Computed values

Calculations on CsPbBr3 in No. 167 with SCAN (remark: doubtful: it includes the strain energy of another functional's geometry) yield an E_form of -1.6 eV/atom. With PBEsol+D3(BJ), we obtain for Ca2MgAg4In3 in No. 115 (remark: doubtful: it includes the strain energy of another functional's geometry) an E_form of -0.2 eV/atom. Calculations on HfNbCoSi2 in No. 12 with DFT (PBEsol) yield an E_form of -0.8 eV/atom. Calculations on Mn2Pd3Al in No. 99 (spins ferromagnetic) with DFT-LDA (remark: doubtful: it includes the strain energy of another functional's geometry) yield an E_form of -0.2 eV/atom.